Simulation summary

bare a-HfO₂, MoCl5 adsorbed on a full inhibitor layer of aniline (bound by aniline → C6H6N* + H*; 1.7 per nm²), less one molecule per cell,, 1.19 nm² cell | r²SCAN+rVV10 (remark: one patch of a glass that a learned potential made; the reference layer relaxed to a lower form) | shortest distance from the molecule's Cl to the surface's Hf: 2.61 Å | shortest distance from the molecule's Mo to the surface's O: 2.08 Å | height of the precursor's Mo above the undisturbed layer's top heavy atom: -1.2 Å | net Bader charge of the adsorbed molecule: -0.90 e